Simulation summary

Compound & Theory & Result \\
\hline
Gd/InAlAs2(001) stack & r²SCAN & γ_int -3.51 J/m^2 \\
rhombohedral BaTiO3(11-20) covered by rhombohedral Ni3Se2(10-11) & r²SCAN+rVV10 & minimum distance across the interface d_min 1.90 Å; dipole-induced potential shift at the interface 0.83 eV \\